DFT results

* AlAs in No. 205, (001) surface, 3.5 Å thin film: GGA-PBEsol surface energy 0.50 J/m2
* CuSc in No. 166: GGA-PBE lattice constant a 4.612 Å, lattice constant c 5.653 Å, density 5.191 g/cm³, mean distance to the nearest neighbour 2.824 Å, mean distance from Cu to its 8 nearest neighbours 2.825 Å